Calculated properties

| formula | system | functional | remark | result |
|---|---|---|---|---|
| gaseous Ru(allyl)Br(CO)3 | name: (allyl)bromotricarbonylruthenium | G0W0@ωB97X-D3(BJ)//ωB97X-D3(BJ) | not checked against measurements | ionization energy of occupied level 7, counted from the highest, degenerate levels grouped 14.0 eV; ionization energy of occupied level 8, counted from the highest, degenerate levels grouped 15.3 eV; ionization energy of occupied level 9, counted from the highest, degenerate levels grouped 16.2 eV; ionization energy of occupied level 10, counted from the highest, degenerate levels grouped 16.3 eV; ionization energy of occupied level 11, counted from the highest, degenerate levels grouped 16.6 eV; ionization energy of occupied level 12, counted from the highest, degenerate levels grouped 17.1 eV |
| gaseous BMe2(NHtBu) | name: (tert-butylamino)dimethylborane | G0W0@ωB97X-D3(BJ)//ωB97X-D3(BJ) | - | ionization energy of occupied level 7, counted from the highest, degenerate levels grouped 13.8 eV; ionization energy of occupied level 8, counted from the highest, degenerate levels grouped 13.8 eV; ionization energy of occupied level 9, counted from the highest, degenerate levels grouped 14.3 eV; ionization energy of occupied level 10, counted from the highest, degenerate levels grouped 15.1 eV; ionization energy of occupied level 11, counted from the highest, degenerate levels grouped 15.4 eV; ionization energy of occupied level 12, counted from the highest, degenerate levels grouped 16.2 eV |
| gaseous Ir(iPr-amd)(C2H4) | name: (N,N'-diisopropylacetamidinato)(ethylene)iridium | G0W0@ωB97X-D3(BJ)//ωB97X-D3(BJ) | not checked against measurements | ionization energy of occupied level 7, counted from the highest, degenerate levels grouped 11.3 eV; ionization energy of occupied level 8, counted from the highest, degenerate levels grouped 11.6 eV; ionization energy of occupied level 9, counted from the highest, degenerate levels grouped 12.1 eV; ionization energy of occupied level 10, counted from the highest, degenerate levels grouped 12.4 eV; ionization energy of occupied level 11, counted from the highest, degenerate levels grouped 12.8 eV; ionization energy of occupied level 12, counted from the highest, degenerate levels grouped 13.0 eV |
| gaseous SnMe(NMe2)2 | name: bis(dimethylamido)(methyl)tin | G0W0@ωB97X-D3(BJ)//ωB97X-D3(BJ) | not checked against measurements | ionization energy of occupied level 7, counted from the highest, degenerate levels grouped 10.7 eV; ionization energy of occupied level 8, counted from the highest, degenerate levels grouped 11.0 eV; ionization energy of occupied level 9, counted from the highest, degenerate levels grouped 12.8 eV; ionization energy of occupied level 10, counted from the highest, degenerate levels grouped 13.4 eV; ionization energy of occupied level 11, counted from the highest, degenerate levels grouped 13.6 eV; ionization energy of occupied level 12, counted from the highest, degenerate levels grouped 13.9 eV |
| gaseous WCl5(NHMe) | name: pentachloro(methylamido)tungsten | G0W0@ωB97X-D3(BJ)//ωB97X-D3(BJ) | not checked against measurements | ionization energy of occupied level 7, counted from the highest, degenerate levels grouped 12.9 eV; ionization energy of occupied level 8, counted from the highest, degenerate levels grouped 12.9 eV; ionization energy of occupied level 9, counted from the highest, degenerate levels grouped 13.3 eV; ionization energy of occupied level 10, counted from the highest, degenerate levels grouped 13.6 eV; ionization energy of occupied level 11, counted from the highest, degenerate levels grouped 14.0 eV; ionization energy of occupied level 12, counted from the highest, degenerate levels grouped 14.5 eV |
| gaseous Se(OiPr)2 | name: diisopropoxoselenium | G0W0@ωB97X-D3(BJ)//ωB97X-D3(BJ) | - | ionization energy of occupied level 7, counted from the highest, degenerate levels grouped 13.1 eV; ionization energy of occupied level 8, counted from the highest, degenerate levels grouped 13.5 eV; ionization energy of occupied level 9, counted from the highest, degenerate levels grouped 13.6 eV; ionization energy of occupied level 10, counted from the highest, degenerate levels grouped 13.9 eV; ionization energy of occupied level 11, counted from the highest, degenerate levels grouped 15.0 eV; ionization energy of occupied level 12, counted from the highest, degenerate levels grouped 15.2 eV |
| gaseous Al(NEtMe)2 | name: bis(ethylmethylamido)aluminium | G0W0@ωB97X-D3(BJ)//ωB97X-D3(BJ) | not checked against measurements | ionization energy of occupied level 7, counted from the highest, degenerate levels grouped 13.0 eV; ionization energy of occupied level 8, counted from the highest, degenerate levels grouped 13.8 eV; ionization energy of occupied level 9, counted from the highest, degenerate levels grouped 13.9 eV; ionization energy of occupied level 10, counted from the highest, degenerate levels grouped 14.2 eV; ionization energy of occupied level 11, counted from the highest, degenerate levels grouped 14.7 eV; ionization energy of occupied level 12, counted from the highest, degenerate levels grouped 15.5 eV |
| gaseous Cu(O2CH) | name: (formato)copper | G0W0@ωB97X-D3(BJ)//ωB97X-D3(BJ) | not checked against measurements | ionization energy of occupied level 7, counted from the highest, degenerate levels grouped 11.7 eV; ionization energy of occupied level 8, counted from the highest, degenerate levels grouped 14.7 eV; ionization energy of occupied level 9, counted from the highest, degenerate levels grouped 15.5 eV; ionization energy of occupied level 10, counted from the highest, degenerate levels grouped 16.3 eV; ionization energy of occupied level 11, counted from the highest, degenerate levels grouped 19.6 eV; ionization energy of occupied level 12, counted from the highest, degenerate levels grouped 29.8 eV |
| gaseous VCl2 | name: vanadium dichloride | G0W0@ωB97X-D3(BJ)//ωB97X-D3(BJ) | not checked against measurements | ionization energy of occupied level 7, counted from the highest, degenerate levels grouped 14.0 eV; ionization energy of occupied level 8, counted from the highest, degenerate levels grouped 24.4 eV |
| gaseous Si(NHMe) | name: (methylamido)silicon | G0W0@ωB97X-D3(BJ)//ωB97X-D3(BJ) | not checked against measurements | ionization energy of occupied level 7, counted from the highest, degenerate levels grouped 15.7 eV; ionization energy of occupied level 8, counted from the highest, degenerate levels grouped 17.5 eV; ionization energy of occupied level 9, counted from the highest, degenerate levels grouped 22.3 eV; ionization energy of occupied level 10, counted from the highest, degenerate levels grouped 27.7 eV |
| gaseous Si(OH)(OMe)3 | name: hydroxytrimethoxysilane | G0W0@ωB97X-D3(BJ)//ωB97X-D3(BJ) | - | ionization energy of occupied level 7, counted from the highest, degenerate levels grouped 15.1 eV; ionization energy of occupied level 8, counted from the highest, degenerate levels grouped 15.2 eV; ionization energy of occupied level 9, counted from the highest, degenerate levels grouped 15.5 eV; ionization energy of occupied level 10, counted from the highest, degenerate levels grouped 15.7 eV; ionization energy of occupied level 11, counted from the highest, degenerate levels grouped 15.9 eV; ionization energy of occupied level 12, counted from the highest, degenerate levels grouped 16.6 eV |
| gaseous W(O)Me2 | name: dimethyloxotungsten | G0W0@ωB97X-D3(BJ)//ωB97X-D3(BJ) | not checked against measurements; a ground state's spin is unsure | ionization energy of occupied level 7, counted from the highest, degenerate levels grouped 12.8 eV; ionization energy of occupied level 8, counted from the highest, degenerate levels grouped 12.9 eV; ionization energy of occupied level 9, counted from the highest, degenerate levels grouped 14.2 eV; ionization energy of occupied level 10, counted from the highest, degenerate levels grouped 14.2 eV; ionization energy of occupied level 11, counted from the highest, degenerate levels grouped 14.4 eV; ionization energy of occupied level 12, counted from the highest, degenerate levels grouped 22.1 eV |
| gaseous SnH2Me | name: dihydrido(methyl)tin | G0W0@ωB97X-D3(BJ)//ωB97X-D3(BJ) | not checked against measurements | ionization energy of occupied level 7, counted from the highest, degenerate levels grouped 15.7 eV; ionization energy of occupied level 8, counted from the highest, degenerate levels grouped 16.3 eV; ionization energy of occupied level 9, counted from the highest, degenerate levels grouped 22.4 eV |
| gaseous PtBr2 | name: platinum dibromide | G0W0@ωB97X-D3(BJ)//ωB97X-D3(BJ) | not checked against measurements | ionization energy of occupied level 7, counted from the highest, degenerate levels grouped 11.8 eV; ionization energy of occupied level 8, counted from the highest, degenerate levels grouped 12.1 eV; ionization energy of occupied level 9, counted from the highest, degenerate levels grouped 12.1 eV; ionization energy of occupied level 10, counted from the highest, degenerate levels grouped 13.8 eV; ionization energy of occupied level 11, counted from the highest, degenerate levels grouped 14.8 eV; ionization energy of occupied level 12, counted from the highest, degenerate levels grouped 15.2 eV |
| gaseous MoCp(CO) | name: carbonyl(cyclopentadienyl)molybdenum | G0W0@ωB97X-D3(BJ)//ωB97X-D3(BJ) | not checked against measurements; a ground state's spin is unsure | ionization energy of occupied level 7, counted from the highest, degenerate levels grouped 12.7 eV; ionization energy of occupied level 8, counted from the highest, degenerate levels grouped 13.3 eV; ionization energy of occupied level 9, counted from the highest, degenerate levels grouped 13.7 eV; ionization energy of occupied level 10, counted from the highest, degenerate levels grouped 13.8 eV; ionization energy of occupied level 11, counted from the highest, degenerate levels grouped 13.9 eV; ionization energy of occupied level 12, counted from the highest, degenerate levels grouped 14.0 eV |
| gaseous GeMe2F2 | name: difluorodimethylgermane | G0W0@ωB97X-D3(BJ)//ωB97X-D3(BJ) | - | ionization energy of occupied level 7, counted from the highest, degenerate levels grouped 15.1 eV; ionization energy of occupied level 8, counted from the highest, degenerate levels grouped 15.5 eV; ionization energy of occupied level 9, counted from the highest, degenerate levels grouped 15.5 eV; ionization energy of occupied level 10, counted from the highest, degenerate levels grouped 16.1 eV; ionization energy of occupied level 11, counted from the highest, degenerate levels grouped 18.4 eV |
| gaseous Zn(OEt) | name: ethoxozinc | G0W0@ωB97X-D3(BJ)//ωB97X-D3(BJ) | not checked against measurements | ionization energy of occupied level 7, counted from the highest, degenerate levels grouped 15.0 eV; ionization energy of occupied level 8, counted from the highest, degenerate levels grouped 15.8 eV; ionization energy of occupied level 9, counted from the highest, degenerate levels grouped 17.3 eV; ionization energy of occupied level 10, counted from the highest, degenerate levels grouped 17.3 eV; ionization energy of occupied level 11, counted from the highest, degenerate levels grouped 20.1 eV; ionization energy of occupied level 12, counted from the highest, degenerate levels grouped 23.7 eV |
| gaseous MeNO2 | name: nitromethane | G0W0@ωB97X-D3(BJ)//ωB97X-D3(BJ) | - | ionization energy of occupied level 7, counted from the highest, degenerate levels grouped 18.6 eV |
| gaseous IrBr2 | name: iridium dibromide | G0W0@ωB97X-D3(BJ)//ωB97X-D3(BJ) | not checked against measurements | ionization energy of occupied level 7, counted from the highest, degenerate levels grouped 11.7 eV; ionization energy of occupied level 8, counted from the highest, degenerate levels grouped 11.9 eV; ionization energy of occupied level 9, counted from the highest, degenerate levels grouped 12.4 eV; ionization energy of occupied level 10, counted from the highest, degenerate levels grouped 13.7 eV; ionization energy of occupied level 11, counted from the highest, degenerate levels grouped 14.3 eV; ionization energy of occupied level 12, counted from the highest, degenerate levels grouped 14.9 eV |
| gaseous SiMe(OEt) | name: ethoxo(methyl)silicon | G0W0@ωB97X-D3(BJ)//ωB97X-D3(BJ) | - | ionization energy of occupied level 7, counted from the highest, degenerate levels grouped 14.2 eV; ionization energy of occupied level 8, counted from the highest, degenerate levels grouped 14.8 eV; ionization energy of occupied level 9, counted from the highest, degenerate levels grouped 16.3 eV; ionization energy of occupied level 10, counted from the highest, degenerate levels grouped 17.4 eV |
| gaseous Zn(acac) | name: (acetylacetonato)zinc | G0W0@ωB97X-D3(BJ)//ωB97X-D3(BJ) | not checked against measurements | ionization energy of occupied level 7, counted from the highest, degenerate levels grouped 13.7 eV; ionization energy of occupied level 8, counted from the highest, degenerate levels grouped 14.1 eV; ionization energy of occupied level 9, counted from the highest, degenerate levels grouped 14.5 eV; ionization energy of occupied level 10, counted from the highest, degenerate levels grouped 14.7 eV; ionization energy of occupied level 11, counted from the highest, degenerate levels grouped 15.1 eV; ionization energy of occupied level 12, counted from the highest, degenerate levels grouped 15.4 eV |
| gaseous BMe2Et | name: ethyldimethylborane | G0W0@ωB97X-D3(BJ)//ωB97X-D3(BJ) | - | ionization energy of occupied level 7, counted from the highest, degenerate levels grouped 14.1 eV; ionization energy of occupied level 8, counted from the highest, degenerate levels grouped 14.8 eV; ionization energy of occupied level 9, counted from the highest, degenerate levels grouped 15.3 eV; ionization energy of occupied level 10, counted from the highest, degenerate levels grouped 15.5 eV |
| gaseous SiCl3(OiPr) | name: trichloro(isopropoxy)silane | G0W0@ωB97X-D3(BJ)//ωB97X-D3(BJ) | - | ionization energy of occupied level 7, counted from the highest, degenerate levels grouped 13.3 eV; ionization energy of occupied level 8, counted from the highest, degenerate levels grouped 13.7 eV; ionization energy of occupied level 9, counted from the highest, degenerate levels grouped 14.3 eV; ionization energy of occupied level 10, counted from the highest, degenerate levels grouped 14.3 eV; ionization energy of occupied level 11, counted from the highest, degenerate levels grouped 14.8 eV; ionization energy of occupied level 12, counted from the highest, degenerate levels grouped 15.7 eV |
| gaseous Zn(NEtMe) | name: (ethylmethylamido)zinc | G0W0@ωB97X-D3(BJ)//ωB97X-D3(BJ) | not checked against measurements | ionization energy of occupied level 7, counted from the highest, degenerate levels grouped 12.5 eV; ionization energy of occupied level 8, counted from the highest, degenerate levels grouped 13.3 eV; ionization energy of occupied level 9, counted from the highest, degenerate levels grouped 14.2 eV; ionization energy of occupied level 10, counted from the highest, degenerate levels grouped 14.9 eV; ionization energy of occupied level 11, counted from the highest, degenerate levels grouped 15.2 eV; ionization energy of occupied level 12, counted from the highest, degenerate levels grouped 15.6 eV |
| gaseous TaCl5(SMe2) | name: pentachloro(dimethyl sulfide)tantalum | G0W0@ωB97X-D3(BJ)//ωB97X-D3(BJ) | not checked against measurements | ionization energy of occupied level 7, counted from the highest, degenerate levels grouped 13.4 eV; ionization energy of occupied level 8, counted from the highest, degenerate levels grouped 13.9 eV; ionization energy of occupied level 9, counted from the highest, degenerate levels grouped 13.9 eV; ionization energy of occupied level 10, counted from the highest, degenerate levels grouped 14.5 eV; ionization energy of occupied level 11, counted from the highest, degenerate levels grouped 15.3 eV; ionization energy of occupied level 12, counted from the highest, degenerate levels grouped 15.7 eV |
| gaseous SiH2(NEt2) | name: (diethylamido)dihydridosilicon | G0W0@ωB97X-D3(BJ)//ωB97X-D3(BJ) | not checked against measurements | ionization energy of occupied level 7, counted from the highest, degenerate levels grouped 12.6 eV; ionization energy of occupied level 8, counted from the highest, degenerate levels grouped 12.9 eV; ionization energy of occupied level 9, counted from the highest, degenerate levels grouped 13.4 eV; ionization energy of occupied level 10, counted from the highest, degenerate levels grouped 13.6 eV; ionization energy of occupied level 11, counted from the highest, degenerate levels grouped 14.5 eV; ionization energy of occupied level 12, counted from the highest, degenerate levels grouped 14.6 eV |
| gaseous BH(OH) | name: hydrido(hydroxo)boron | G0W0@ωB97X-D3(BJ)//ωB97X-D3(BJ) | not checked against measurements | ionization energy of occupied level 7, counted from the highest, degenerate levels grouped 20.1 eV; ionization energy of occupied level 8, counted from the highest, degenerate levels grouped 33.0 eV |
| gaseous RhF5 | name: rhodium pentafluoride | G0W0@ωB97X-D3(BJ)//ωB97X-D3(BJ) | not checked against measurements | ionization energy of occupied level 7, counted from the highest, degenerate levels grouped 15.8 eV; ionization energy of occupied level 8, counted from the highest, degenerate levels grouped 15.9 eV; ionization energy of occupied level 9, counted from the highest, degenerate levels grouped 16.4 eV; ionization energy of occupied level 10, counted from the highest, degenerate levels grouped 16.9 eV; ionization energy of occupied level 11, counted from the highest, degenerate levels grouped 17.4 eV; ionization energy of occupied level 12, counted from the highest, degenerate levels grouped 18.1 eV |
| gaseous BCl(NMe2)2 | name: chlorobis(dimethylamino)borane | G0W0@ωB97X-D3(BJ)//ωB97X-D3(BJ) | - | ionization energy of occupied level 7, counted from the highest, degenerate levels grouped 13.5 eV; ionization energy of occupied level 8, counted from the highest, degenerate levels grouped 14.1 eV; ionization energy of occupied level 9, counted from the highest, degenerate levels grouped 14.3 eV; ionization energy of occupied level 10, counted from the highest, degenerate levels grouped 15.0 eV; ionization energy of occupied level 11, counted from the highest, degenerate levels grouped 15.6 eV; ionization energy of occupied level 12, counted from the highest, degenerate levels grouped 15.9 eV |
| gaseous Si(OH)(OEt)2 | name: diethoxo(hydroxo)silicon | G0W0@ωB97X-D3(BJ)//ωB97X-D3(BJ) | not checked against measurements | ionization energy of occupied level 7, counted from the highest, degenerate levels grouped 13.3 eV; ionization energy of occupied level 8, counted from the highest, degenerate levels grouped 13.5 eV; ionization energy of occupied level 9, counted from the highest, degenerate levels grouped 13.8 eV; ionization energy of occupied level 10, counted from the highest, degenerate levels grouped 13.8 eV; ionization energy of occupied level 11, counted from the highest, degenerate levels grouped 14.1 eV; ionization energy of occupied level 12, counted from the highest, degenerate levels grouped 14.5 eV |
| gaseous LuF3 | name: lutetium trifluoride | G0W0@ωB97X-D3(BJ)//ωB97X-D3(BJ) | not checked against measurements | ionization energy of occupied level 7, counted from the highest, degenerate levels grouped 33.9 eV; ionization energy of occupied level 8, counted from the highest, degenerate levels grouped 35.4 eV; ionization energy of occupied level 9, counted from the highest, degenerate levels grouped 38.2 eV |
| gaseous GaBrI | name: bromoiodogallium | G0W0@ωB97X-D3(BJ)//ωB97X-D3(BJ) | not checked against measurements | ionization energy of occupied level 7, counted from the highest, degenerate levels grouped 12.0 eV; ionization energy of occupied level 8, counted from the highest, degenerate levels grouped 14.1 eV; ionization energy of occupied level 9, counted from the highest, degenerate levels grouped 14.7 eV; ionization energy of occupied level 10, counted from the highest, degenerate levels grouped 21.3 eV; ionization energy of occupied level 11, counted from the highest, degenerate levels grouped 23.8 eV; ionization energy of occupied level 12, counted from the highest, degenerate levels grouped 24.1 eV |